{"compound": "Ba2Au", "space_group": "No. 164", "system": "gold-site cadmium, 1 in 9", "method": "HSE06", "electronic density of states near the Fermi level (within about 0.4 eV) [states/eV per atom]": 0.745}
{"compound": "NiAl2O4", "space_group": "No. 141", "system": "aluminum-site scandium, 1 in 8", "method": "LDA+SOC", "electronic density of states near the Fermi level (within about 0.4 eV) [states/eV per atom]": 0.447, "total spin moment per cell [μ_B]": 7.981, "maximum local spin moment [μ_B]": 1.537, "maximum absolute site-resolved orbital moment m_orb [μ_B]": 0.303}
{"compound": "FeNiAs", "space_group": "No. 189", "system": "nickel-site copper, 1 in 9", "method": "PBEsol", "remark": "not the ground state", "electronic density of states near the Fermi level (within about 0.4 eV) [states/eV per atom]": 0.787, "DOS spin polarization near EF [%]": -47.48, "total spin moment per cell [μ_B]": 11.6, "maximum local spin moment [μ_B]": 1.526}
{"compound": "Fe3CoPtNi", "space_group": "No. 38", "method": "PBEsol", "electronic density of states near the Fermi level (within about 0.4 eV) [states/eV per atom]": 1.100, "DOS spin polarization near EF [%]": -23.99, "maximum local spin moment [μ_B]": 2.621}
{"compound": "TaWSSe3", "space_group": "No. 8", "system": "tantalum-site vanadium (next to 1 S and 5 Se), 1 in 4", "method": "HSE06+D3(BJ)", "electronic density of states near the Fermi level (within about 0.4 eV) [states/eV per atom]": 0.103, "DOS spin polarization near EF [%]": -1.93, "total spin moment per cell [μ_B]": 1.976, "maximum local spin moment [μ_B]": 1.787}
{"compound": "Ti3Te5", "space_group": "No. 2", "method": "HSE06", "electronic density of states near the Fermi level (within about 0.4 eV) [states/eV per atom]": 0.453}
{"compound": "PtV2S6", "system": "W substituting for V in a sheet, 1 in 6", "method": "vdW-DF2", "electronic density of states near the Fermi level (within about 0.4 eV) [states/eV per atom]": 0.306}
{"compound": "CaLaRh2", "space_group": "No. 123", "system": "neutral rhodium-on-lanthanum antisite defect, 32-atom cell", "method": "vdW-DF-cx", "electronic density of states near the Fermi level (within about 0.4 eV) [states/eV per atom]": 0.601}
{"compound": "Y2AuZn", "space_group": "No. 123", "system": "gold-site silver, 1 in 8", "method": "N12", "electronic density of states near the Fermi level (within about 0.4 eV) [states/eV per atom]": 0.762}
{"compound": "WMn4Al", "space_group": "No. 216", "system": "manganese-site rhenium, 1 in 16", "method": "LDA", "electronic density of states near the Fermi level (within about 0.4 eV) [states/eV per atom]": 1.277, "maximum local spin moment [μ_B]": 0.002}
{"compound": "Ba2AgCu", "space_group": "No. 26", "system": "barium-site strontium (next to 4 Ag and 3 Cu), 1 in 16", "method": "PBEsol", "electronic density of states near the Fermi level (within about 0.4 eV) [states/eV per atom]": 0.679}
{"compound": "K2VFCl4", "space_group": "No. 123", "system": "neutral fluorine vacancy, 32-atom cell", "method": "r2SCAN", "electronic density of states near the Fermi level (within about 0.4 eV) [states/eV per atom]": 0.294, "DOS spin polarization near EF [%]": 100, "total spin moment per cell [μ_B]": 9, "maximum local spin moment [μ_B]": 1.806}
{"compound": "HgSb2", "space_group": "No. 164", "system": "neutral oxygen interstitial, 27-atom cell", "method": "BEEF-vdW", "electronic density of states near the Fermi level (within about 0.4 eV) [states/eV per atom]": 0.292}
{"compound": "Zr2MoRh", "space_group": "No. 225", "system": "neutral zirconium-on-rhodium antisite defect, 32-atom cell", "method": "LAK", "remark": "doubtful", "electronic density of states near the Fermi level (within about 0.4 eV) [states/eV per atom]": 0.621}
{"compound": "Lu5Sn3O", "space_group": "No. 69", "method": "PBEsol", "electronic density of states near the Fermi level (within about 0.4 eV) [states/eV per atom]": 0.582}
{"compound": "Mg2PdNi", "space_group": "No. 123", "method": "r²SCAN+SOC", "electronic density of states near the Fermi level (within about 0.4 eV) [states/eV per atom]": 0.356}
{"compound": "TaW2MoP4", "space_group": "No. 187", "method": "r²SCAN+SOC", "electronic density of states near the Fermi level (within about 0.4 eV) [states/eV per atom]": 0.387}
{"compound": "Ti2FeIr2PdAl2", "space_group": "P-4m2", "method": "r2SCAN", "electronic density of states near the Fermi level (within about 0.4 eV) [states/eV per atom]": 0.457, "DOS spin polarization near EF [%]": 21.50, "maximum local spin moment [μ_B]": 1.650}
{"compound": "Ag3CuIn3", "space_group": "No. 194", "method": "HSEsol", "remark": "doubtful", "electronic density of states near the Fermi level (within about 0.4 eV) [states/eV per atom]": 0.282}
{"compound": "TaVSi2AsP", "space_group": "No. 99", "method": "GAM", "electronic density of states near the Fermi level (within about 0.4 eV) [states/eV per atom]": 0.271, "mixing energy relative to TaVSi2As2 and TaVSi2P2 in the P4mm structure [meV/atom]": 51.67}
{"compound": "Ba3Sc2ZrO9", "space_group": "No. 164", "system": "neutral oxygen vacancy (next to 2 Sc), 30-atom cell", "method": "HSE06", "electronic density of states near the Fermi level (within about 0.4 eV) [states/eV per atom]": 0.413}
{"compound": "Co8Pt", "space_group": "No. 139", "method": "r2SCAN", "electronic density of states near the Fermi level (within about 0.4 eV) [states/eV per atom]": 0.801, "DOS spin polarization near EF [%]": -68.50, "maximum local spin moment [μ_B]": 1.979}
{"compound": "Ga3Al3NAs5", "space_group": "No. 6", "method": "r²SCAN-L", "electronic density of states near the Fermi level (within about 0.4 eV) [states/eV per atom]": 0.025}
{"compound": "SrMg11Ni", "space_group": "No. 12", "method": "LDA", "electronic density of states near the Fermi level (within about 0.4 eV) [states/eV per atom]": 0.552}
{"compound": "MgYRh2Sn2", "space_group": "No. 12", "method": "HSE06", "electronic density of states near the Fermi level (within about 0.4 eV) [states/eV per atom]": 0.384}
{"compound": "ordered W0.75Mo0.25Si2", "space_group": "No. 65", "system": "silicon-site germanium (next to 1 Mo, 5 Si and 4 W), 6.25% Ge", "method": "PBEsol", "electronic density of states near the Fermi level (within about 0.4 eV) [states/eV per atom]": 0.138}
{"compound": "Sb5Se8", "space_group": "No. 216", "method": "HSEsol", "electronic density of states near the Fermi level (within about 0.4 eV) [states/eV per atom]": 0.192}
{"compound": "Pd3Ag2Al", "space_group": "C2/m", "method": "HSE06", "electronic density of states near the Fermi level (within about 0.4 eV) [states/eV per atom]": 0.213}
{"compound": "YbCoNiSi2", "space_group": "No. 22", "method": "HSE06", "remark": "doubtful", "electronic density of states near the Fermi level (within about 0.4 eV) [states/eV per atom]": 0.434}
{"compound": "TaCuAl2", "space_group": "No. 123", "system": "neutral aluminum vacancy, 32-atom cell", "method": "LDA", "electronic density of states near the Fermi level (within about 0.4 eV) [states/eV per atom]": 0.337}
{"compound": "MgAg5Zn", "space_group": "P4/mmm", "method": "N12", "electronic density of states near the Fermi level (within about 0.4 eV) [states/eV per atom]": 0.309}
{"compound": "Lu2Ni2Sn", "space_group": "No. 127", "method": "PBEsol", "electronic density of states near the Fermi level (within about 0.4 eV) [states/eV per atom]": 0.622}